DFT results

We ran RPA+ on HSE06's orbitals on V(O)-mediated N(O) diffusion in wurtzite beryllium oxide (q=+1) (remark: this method missed its lab check) and found that its migration barrier (within the (0 0 1) plane) is 2.55 eV. We ran HSE on a SBN50(211) slab [P4/mmm] (outermost layer a half-occupied layer of O, subsurface 2 Nb, from the bulk band edges) and found that its ionization energy is 7.5 eV. We ran r²SCAN+rVV10 with HSE06 band edges on the C(Sb) defect in Ba2MgBiSb [Cmc2_1] and found that its zero phonon line (hole capture at charge -1) is 0.68 eV, its relaxation energy (hole capture at charge -1) is 0.26 eV, its mean phonon energy (hole capture at charge -1) is 23 meV, its lower bound on the Huang Rhys factor (hole capture at charge -1) is 11.2, its classical barrier to nonradiative capture (hole capture at charge -1) is 0.17 eV and its emission peak if radiative (hole capture at charge -1) is 0.42 eV. We ran r²SCAN+rVV10 with HSE06 band edges on F on Te's site in Mg3CdTe4 [P-43m] and found that its transition level above valence band (+1/-1) is 1.81 eV and its transition level below conduction band (+1/-1) is 0.95 eV. We ran r²SCAN on strontium fluorovanadate [P6_3/m] and found that its energy above hull is 0.0 meV/atom, its cohesive energy is 5.99 eV/atom and its density is 4.13 g/cm³. We ran HSE on Al migration by the interstitial mechanism in ZnSe (zinc-blende, charge +3) (remark: In r2SCAN a form with the displaced host atom further from the guest, or the host further rearranged, lies up to 0.2 eV below the lowest compact form; this method missed its lab check) and found that its migration barrier (in all three dimensions) is 1.54 eV. When the (131) surface of Ca5CoO6 [C2/m] (ending in Ca5CoO6 over Ca5CoO6) is calculated with r²SCAN+U, the outer atoms move out from slab middle (O) is -0.05 Å, the outer atoms move out from slab middle (Ca) is 0.01 Å and the outer atoms move out from slab middle (Co) is -0.24 Å. We ran r²SCAN+rVV10 on BiGaTe [Cm] and found that its exfoliation energy is 17.0 meV/Å², its exfoliation energy is 81 meV/atom, its layer step in vacuum level is 0.56 eV, its layer thickness between outermost nuclei is 4.17 Å and its layer strain when freed is 0.0 %. We ran r²SCAN with HSE06 band edges on Li on Zn's site in Sr2Zn2O2SeS [P3m1] (site 1c at 2/3 1/3 0.26) (remark: further charges may be stable) and found that its zero phonon line (electron capture at charge 0) is 2.70 eV, its relaxation energy (electron capture at charge 0) is 0.70 eV, its mean phonon energy (electron capture at charge 0) is 38 meV, its lower bound on the Huang Rhys factor (electron capture at charge 0) is 18.5, its classical barrier to nonradiative capture (electron capture at charge 0) is 1.44 eV and its emission peak if radiative (electron capture at charge 0) is 2.00 eV. When Y7ScO12 [C2/c] is calculated with r²SCAN, the nearest neighbours (Sc–O) is 2.15 Å and the nearest neighbours (Y–O) is 2.23 Å. When the V(In)^0 defect in Pt3In2 [P6_3/mmc] (Wyck. 2b, frac. coords. 0 0 0.25, In-rich environment) is calculated with r²SCAN, the unrelaxed formation energy is 3.17 eV and the change of net moment is 0.0 μB. We ran r²SCAN with HSE06 band edges on the Zn(Li) defect in rock-salt lithium hydride (remark: further charges may be stable) and found that its transition level above valence band (+1/-1) is 3.93 eV and its transition level below conduction band (+1/-1) is 0.04 eV.